Computed values

| Formula | System | Method | Remark | Result |
|---|---|---|---|---|
| Cu₂O(100) model of the Cu native oxide, with 5.6 bridging OH sites per nm² | reaction O-H* + HfCp2Cl2 → O-Hf(C5H5)2Cl* + HCl (HfCp2Cl2 = dichlorobis(cyclopentadienyl)hafnium), 10 Pa gas pressure, 1.43 nm² cell | transition-state theory on rev-vdW-DF2//r2SCAN+rVV10 | this method missed its lab check on sticking probabilities | Arrhenius activation energy for reaction from the adsorbed state (250 °C) 0.49 eV; log10 of the surface reaction rate constant relative to the adsorbed state, k in s⁻¹, T = 250 °C 8.1; log10 kr (reverse reaction, kr in s⁻¹) at 250 °C 11.1; log10 of the reactive sticking coefficient at 250 °C -2.4 |
| tetragonal (P42/nmc) HfO2 with Ti on 6.25% of the cation sites | stress-free, one quasi-random Hf30Ti2O64 cell | DFT-HSE06 | the same calculation in r2SCAN+rVV10 missed its lab check; the tetragonal cell is distorted, and is tetragonal only on average; the cell is held, and may deform if free | mean static dielectric constant at fixed strain 43.6; lowest principal low-frequency permittivity at constant strain, electronic plus ionic 18.8; intermediate principal static dielectric constant at constant strain 53.0; largest principal static dielectric constant at fixed strain 59.0 |